Compound; Symmetry; System; Method; Result
trigonal Co₃FeNi₂; P3m1; -; r²SCAN; "DOS near E_F (about ±0.2 eV) 0.843 states/eV per atom; spin polarization near the Fermi level -68.91 %; largest single-site spin moment (m_max) 2.700 Bohr magnetons"
Cu2SiTe3; Imm2; at 2 GPa; mBEEF; DOS near E_F (about ±0.2 eV) 0.103 states/eV per atom
hexagonal ScTaPt₄Ga₂; P6̄m2; at 9 gigapascals; HSE; DOS near E_F (about ±0.2 eV) 0.332 states/eV per atom
tetragonal Ag₇Cu; P4/mmm; (110)-plane biaxial strain: +2%, cell clamped out of plane; mBEEF; DOS near E_F (about ±0.2 eV) 0.276 states/eV per atom
orthorhombic iron diboride; Pmmn; lattice parameters set to RuB₂ values; SG4; DOS near E_F (about ±0.2 eV) 0.353 states/eV per atom
cubic UNi₄Al; F4̄3m; (001) biaxial strain, ε = +1%; r2SCAN+rVV10; "DOS near E_F (about ±0.2 eV) 1.200 states/eV per atom; strain-induced change in total energy 1.837 meV/atom; average in-plane normal stress (+ tensile, − compressive) 2.163 GPa"
tetragonal TiNbSb; P4/nmm; -; SCAN+rVV10; DOS near E_F (about ±0.2 eV) 0.526 states/eV per atom
orthorhombic PbSiC₂; Pmm2; lattice parameters set to SnSiC₂ values; DFT-LDA; DOS near E_F (about ±0.2 eV) 0.304 states/eV per atom
IrPdSi; P4/nmm; -; GGA-PBEsol; DOS near E_F (about ±0.2 eV) 0.684 states/eV per atom
monoclinic Ca₃Ga₄Si₂; C2/m; -; optB86b-vdW; DOS near E_F (about ±0.2 eV) 0.295 states/eV per atom
trigonal Nb₂Ti₃V₄; P3̄m1; (0001)-plane biaxial strain: +2%, cell clamped out of plane; HISS; "DOS near E_F (about ±0.2 eV) 0.524 states/eV per atom; strain-induced change in total energy 14.81 meV/atom; average in-plane normal stress (+ tensile, − compressive) 7.250 GPa"
cubic TiMo₃; Fm3̄m; -; SCAN; "DOS near E_F (about ±0.2 eV) 0.779 states/eV per atom; average electron speed at the Fermi level 5.804 10⁵ m/s"